Simulation summary

* ZnMnSn2N4 in I-4, no. 82: r2SCAN+rVV10 computed band gap 0.00 eV